DFT results

| Compound | Symmetry | Case | Theory | Remark | Result | experiment |
|---|---|---|---|---|---|---|
| Pd₂PtCo₃O₆ | - | (100) surface slab, approximately 13 Å thick, indexed in the ordered unit cell, with S on the outermost O sites | DFT (PBE) | - | D(E) averaged from about 0.2 eV below to about 0.2 eV above E_F 0.360 states/eV per atom | - |
| Mg3TeSe2 | Cmc21 | - | DFT (PBEsol) | - | mean atomic volume 28.3 Å^3/atom | - |
| hexagonal ordered W₀.₇₅Mo₀.₂₅S₂ | P-6m2 | P substitutional on S (P_S) (site 2 of 4), 1/24 substitution | r²SCAN+D3(BJ) | - | calculated highest occupied to lowest unoccupied eigenvalue gap 0.000 eV | - |
| monoclinic ordered YTa₀.₅Nb₀.₅O₄ | P2 | neutral vacancy on the O sublattice (V_O) (site 4 of 4), 24-atom host supercell, chemical potentials taken from the elemental phases | r2SCAN meta-GGA | doubtful: it includes the strain energy of another functional's geometry | formation enthalpy 6.52 eV | - |
| BiSbTe2 | P3m1 | - | PBE+D3(BJ) | - | a-axis lattice constant 4.361 angstrom; lattice parameter c 23.60 angstrom | - |
| rhombohedral ordered Ga₀.₅Al₀.₅As | R3m | neutral As-on-Ga antisite (As_Ga) (site 2 of 2), 32 atoms/cell | DFT-LDA | - | net spin magnetisation per cell 0.000 Bohr magnetons; highest spin moment of any atom 0.000 Bohr magnetons | - |
| tetragonal KNi₂Se₂ | I4/mmm | - | r2SCAN meta-GGA | - | D(E) averaged from about 0.2 eV below to about 0.2 eV above E_F 1.117 states/eV per atom | - |
| monoclinic MnFeP₂S₆ | C2 | 2D sheet, thickness 1 layer | rev-vdW-DF2 | - | mean nearest-neighbour (NN) spacing 2.143 angstrom; thickness between the outermost atoms 3.156 angstrom; a-axis lattice constant 5.912 angstrom | - |
| tetragonal TeSe | P4/mmm | - | DFT (PBEsol) | - | a-axis lattice constant 4.194 angstrom; lattice parameter c 2.978 angstrom; density ρ 6.548 g/cm³; mean nearest-neighbour (NN) spacing 2.966 angstrom; minimum distance between any two atoms 2.966 angstrom | - |
| orthorhombic Ru₂Rh₃NiAl₆ | Pmmm | - | DFT (PBE) | - | D(E) averaged from about 0.4 eV below to about 0.4 eV above E_F 0.320 states/eV per atom | - |
| (001) cubic magnesium monoxide surface | Fm-3m | t_film = 8.5 Å | DFT (PBE) | - | ionization potential 5.24 eV | MgO (Fm-3m): ionisation energy 6.7 eV (MIES) |
| (010) orthorhombic ordered Hf₀.₅Ti₀.₅Si surface | Pmc2₁ | t_film = 15.4 Å | DFT (PBE) | - | surface formation energy 2.35 J/m² | - |